| Formula | Space group | Case | Method | Result |
|---|---|---|---|---|
| W<sub>4</sub>S<sub>5</sub>Te<sub>3</sub> | P3m1, no. 156 | - | vdW-DF-cx | atomic volume 20.2 Å3/atom |
| Li<sub>2</sub>BiH<sub>5</sub> | I4/m, no. 87 | - | AM05 | E<sub>form</sub> 0.15 eV atom⁻¹ |
| H<sub>2</sub>CdO<sub>2</sub> | - | two-dimensional crystal | r2SCAN meta-GGA | electron affinity (EA) 1.78 eV |
| Ba2SbTaO6 | Fm-3m | - | MACE-MPA-0 (machine-learned potential) | longitudinal sound speed in the polycrystalline material 5.334 km s⁻¹; transverse sound velocity v<sub>t</sub> of the polycrystalline aggregate 2.675 km s⁻¹; Debye temperature Θ<sub>D</sub> from the average sound velocity 355.2 K |